With HSE06 on r2SCAN+rVV10 geometries, we obtain for a free-standing (010) film of 6 cation layers cut from polar orthorhombic (Pca21) ZrO2 (polar axis c, with 4 H2O taken up on each face per 27 Å² cell) (remark: the same calculation in r2SCAN+rVV10 missed its lab check) a surface energy (mean of both faces, relative to the crystal and free H2O at 0 K) of -0.61 J/m² and an energy change from the bare film (per H2O taken up, negative if favorable) of -0.987 eV. Calculations on a slab model of the tetragonal Hf0.5Zr0.5O2 (110) surface (P42/nmc, free-standing, 6 cation layers) (indexed on a 3.6 × 3.6 × 5.2 Å cell, Hf and Zr in alternate planes, in-plane lattice relaxed, with areas as cut, bare) with LDA on r2SCAN+rVV10 geometries (remark: not checked against measurements) yield a surface energy (mean of both faces) of 2.00 J/m², an energy relative to the bulk monoclinic (P21/c) phase of 630.2 meV per cation, an energy of the crystal that it was cut from relative to the bulk monoclinic (P21/c) phase of 84.7 meV per cation and a magnitude of the difference between its faces' vacuum levels of 0.01 eV.